Calculated properties

compound & space group & system & method & remark & result \\
\hline
zinc-blende ZnTe & - & point defect Mn$_{i}$ & DD-RSH-CAM & a lower state may be missing; the guest may have taken a host atom's site; a charge may not be stable; this method missed its lab check on levels & zero-phonon line (ZPL) for hole capture at q = +1 1.54 eV; relaxation energy for hole capture in charge state +1 1.03 eV \\
cristobalite-like germanium diselenide & I$\bar{4}$2d & point defect Ru$_{Ge}$ & DFT-HSE06 & a lower state may be missing & zero-phonon line (ZPL) for hole capture at q = -1 1.46 eV; relaxation energy for hole capture in charge state -1 0.39 eV; average vibrational quantum for hole capture by a center of charge -1 20 meV; lower limit on the Huang–Rhys factor for hole capture by a center of charge -1 19.7; classical hole capture barrier (q = -1) 0.75 eV; PL peak position for radiative hole capture by the -1 charge state 1.07 eV \\
ordered Sc$_{0.125}$Al$_{0.875}$N & Cm, #8 & Bi on the Al site, an ordered alloy, on the 2a site with 4 N neighbours at a mean 1.91 Å & DFT-HSE06 & - & zero-phonon transition energy for electron capture by the q = +1 defect 3.03 eV; relaxation energy E$_{rel}$ (electron capture, initial charge +1) 0.68 eV; mean phonon energy E$_{ph}$ for capture of an electron by the +1 charge state 75 meV; lower limit of the Huang-Rhys parameter for electron capture at q = +1 9.1; classical ΔE$_b$ for nonradiative electron capture at charge +1 2.03 eV; emission peak energy for radiative electron capture in charge state +1 2.35 eV \\
B-niobium pentoxide & - & point defect Rh$_{Nb}$ & r²SCAN with HSE06 band edges & a charge may not be stable & zero-phonon transition energy for electron capture by the q = 0 defect 2.06 eV; relaxation energy E$_{rel}$ (electron capture, initial charge 0) 0.68 eV; mean phonon energy E$_{ph}$ for capture of an electron by the 0 charge state 76 meV; lower limit of the Huang-Rhys parameter for electron capture at q = 0 8.9; classical ΔE$_b$ for nonradiative electron capture at charge 0 0.69 eV; full width at half maximum of the emission band at 300 K for electron capture at charge 0 0.57 eV \\
cubic BAs & F-43m & Sr on B's site & DFT-HSE06 & not checked against measurements & zero-phonon line (ZPL) for hole capture at q = -1 0.92 eV \\
monoclinic arsenic triselenide & - & point defect Er$_{As}$, occupying 4e with 3 Se neighbours at an average 2.42 Å & r²SCAN+rVV10 with HSE06 band edges & a lower state may be missing & zero-phonon transition energy for electron capture by the q = +2 defect 1.49 eV \\
ordered Ga$_{0.75}$Al$_{0.25}$P & P$\bar{4}$3m & point defect Re$_{Ga}$, alloy with ordered site occupancies & DD-RSH-CAM & - & zero-phonon transition energy for electron capture by the q = +1 defect 1.72 eV; relaxation energy E$_{rel}$ (electron capture, initial charge +1) 0.09 eV; emission peak energy for radiative electron capture in charge state +1 1.63 eV; full width at half maximum of the emission band at 300 K for electron capture at charge +1 0.16 eV \\
ordered AlSb$_{0.125}$As$_{0.875}$ & F$\bar{4}$3m & point defect C$_{Al}$, ordered alloy, 16e Wyckoff site, mixed As3Sb1 coordination shell, average bond length 2.49 Å & DD-RSH-CAM & this method missed its lab check on levels & zero-phonon line (ZPL) for hole capture at q = 0 1.24 eV; relaxation energy for hole capture in charge state 0 0.15 eV; average vibrational quantum for hole capture by a center of charge 0 35 meV; lower limit on the Huang–Rhys factor for hole capture by a center of charge 0 4.2; classical hole capture barrier (q = 0) 2.00 eV; PL peak position for radiative hole capture by the 0 charge state 1.09 eV \\
ordered In$_{0.25}$Al$_{0.75}$P & P$\bar{4}$3m & point defect Co$_{i}$, alloy with ordered site occupancies & r²SCAN with HSE06 band edges & a lower state may be missing & zero-phonon line (ZPL) for hole capture at q = 0 1.61 eV; relaxation energy for hole capture in charge state 0 0.23 eV; average vibrational quantum for hole capture by a center of charge 0 36 meV; lower limit on the Huang–Rhys factor for hole capture by a center of charge 0 6.3; classical hole capture barrier (q = 0) 2.13 eV; PL band width W(300 K) for hole capture by the 0 state 0.27 eV \\
rutile MgF2 & P42/mnm & Se on F's site & DFT-HSE06 & not checked against measurements & zero-phonon line (ZPL) for hole capture at q = -1 5.84 eV; relaxation energy for hole capture in charge state -1 2.02 eV; average vibrational quantum for hole capture by a center of charge -1 45 meV; lower limit on the Huang–Rhys factor for hole capture by a center of charge -1 45.0; classical hole capture barrier (q = -1) 1.81 eV; PL peak position for radiative hole capture by the -1 charge state 3.82 eV \\
YAl$_3$N$_4$ & Cm & point defect Pd$_{Y}$, alloy with ordered site occupancies & DD-RSH-CAM & - & zero-phonon line (ZPL) for hole capture at q = -1 2.22 eV; relaxation energy for hole capture in charge state -1 0.52 eV; average vibrational quantum for hole capture by a center of charge -1 72 meV; lower limit on the Huang–Rhys factor for hole capture by a center of charge -1 7.1; classical hole capture barrier (q = -1) 1.41 eV; PL peak position for radiative hole capture by the -1 charge state 1.70 eV \\
α-gallium oxide & R$\bar{3}$c & point defect K$_{Ga}$ & DD-RSH-CAM & - & zero-phonon transition energy for electron capture by the q = -1 defect 3.01 eV; relaxation energy E$_{rel}$ (electron capture, initial charge -1) 1.51 eV; mean phonon energy E$_{ph}$ for capture of an electron by the -1 charge state 69 meV; lower limit of the Huang-Rhys parameter for electron capture at q = -1 21.9; classical ΔE$_b$ for nonradiative electron capture at charge -1 0.37 eV; emission peak energy for radiative electron capture in charge state -1 1.49 eV \\